Computed values

| Crystal | Symmetry | System | Functional | Result |
|---|---|---|---|---|
| In$_{3}$Al$_{2}$GaSe$_{6}$ | - | 2D sheet, ε$_{xx}$ = +2.25%, other strain components zero, x ∥ shortest lattice vector | DFT (PBE) | mean distance to the nearest neighbour 2.580 Å; height between the outermost atoms 5.103 Å; shortest distance from Se to its first shell of neighbours 2.503 Å; longest distance from Se to its first shell of neighbours 2.672 Å |
| AlB$_{2}$P$_{3}$ | Fmm2 | - | DFT-LDA | volume 18.2 Å³/atom |